Within r²SCAN, the sodium palladium rhodium sulfide Na<sub>3</sub>PdRh<sub>3</sub>S<sub>8</sub> [R-3m, rhombohedral] is found to have an electron effective mass of 0.53 m_e. the Pt-Ag compound Pt<sub>4</sub>Ag<sub>3</sub> [Cm, monoclinic] was studied in r²SCAN, where its absorption cross section per unit volume of a small sphere in water from 400 to 700 nm equals 15 μm²/μm³ and its absorption cross section per unit volume of a small sphere in water from 700 to 1350 nm equals 3.1 μm²/μm³. Within HSE, the rubidium sodium neptunium sulfide RbNa<sub>2</sub>Np<sub>3</sub>S<sub>8</sub> [Cm, monoclinic] is found to have a theoretical smallest direct band-gap energy E<sub>g</sub>,dir of 1.37 eV. Within r2SCAN+U, Sr2NiF6 [P42/mnm] is found to have an in-plane (ab) hole effective mass of 29 m_e. The 121Sb Mössbauer spectrum of Pd3ZnSb [P21/m] was studied in r²SCAN, where its isomer shift at Sb nuclei (InSb standard) equals 1.00 mm/s, its signed quadrupole coupling constant (QCC) of Sb equals -4.53 mm/s, its electric field gradient V<sub>zz</sub> at Sb equals 10.3 ×10²¹ V/m² and its electric field gradient asymmetry η at the antimony nucleus equals 0.67. Within r²SCAN, the strontium platinum arsenide SrPtAs<sub>2</sub> [Cmcm, orthorhombic] is found to have a volume per atom of 22.1 Å³ per atom. the La-Mg-Pt-Al compound LaMgPtAl [Cmc2<sub>1</sub>, orthorhombic] was studied in r²SCAN, where its 3p-projected electron count per Al site in the occupied bands equals 2.5 and its barycentre of the filled part of the Al 3p band referenced to the Fermi energy equals -2.46 eV. Within r2SCAN+rVV10, titanium disulfide [P6<sub>3</sub>/mmc, hexagonal] (remark: elastically unstable) is found to have an elastic constant C<sub>11</sub> of 142 GPa, an elastic constant C<sub>12</sub> of 28.5 GPa, an elastic constant C<sub>13</sub> of 6.3 GPa, an elastic constant C<sub>33</sub> of 30.8 GPa and an elastic constant C<sub>44</sub> of -5.1 GPa.